First-principles data

Within r2SCAN, Hf<sub>6</sub>ZnC<sub>4</sub> (space group Cmcm, orthorhombic) is found to have an avg. Bader charge (Hf) of 1.73 e, an avg. Bader charge (Zn) of -1.69 e and an avg. Bader charge (C) of -2.18 e. Ta<sub>6</sub>Cu<sub>8</sub>Be<sub>15</sub> (space group Fm-3m, cubic) was studied in r2SCAN, where its avg. Bader charge (Ta) equals 0.58 e, its avg. Bader charge (Cu) equals -1.91 e and its avg. Bader charge (Be) equals 0.79 e. La<sub>8</sub>PdIn<sub>2</sub> (space group Immm, orthorhombic) was studied in r2SCAN, where its avg. Bader charge (La) equals 0.69 e, its avg. Bader charge (Pd) equals -2.03 e and its avg. Bader charge (In) equals -1.75 e. Pd<sub>8</sub>AuSi<sub>2</sub> (space group P1, triclinic) was studied in r2SCAN, where its avg. Bader charge (Pd) equals -0.23 e, its avg. Bader charge (Au) equals -0.20 e and its avg. Bader charge (Si) equals 1.02 e. Within r2SCAN, BaSr<sub>2</sub>IrO<sub>5</sub> (space group Immm, orthorhombic) is found to have an avg. Bader charge (Ba) of 1.56 e, an avg. Bader charge (Sr) of 1.55 e, an avg. Bader charge (Ir) of 1.69 e and an avg. Bader charge (O) of -1.27 e. Within r²SCAN+U, YCu2F6 (space group C2/m) is found to have an avg. Bader charge (Y) of 2.42 e, an avg. Bader charge (Cu) of 1.13 e and an avg. Bader charge (F) of -0.78 e. Within r²SCAN+rVV10, COS (carbonyl sulfide) (space group R3m, rhombohedral) is found to have an avg. Bader charge (C) of 0.57 e, an avg. Bader charge (O) of -1.17 e and an avg. Bader charge (S) of 0.59 e. Mg<sub>2</sub>IrIn (space group I-4m2, tetragonal) was studied in r2SCAN, where its avg. Bader charge (Mg) equals 1.56 e, its avg. Bader charge (Ir) equals -2.61 e and its avg. Bader charge (In) equals -0.52 e.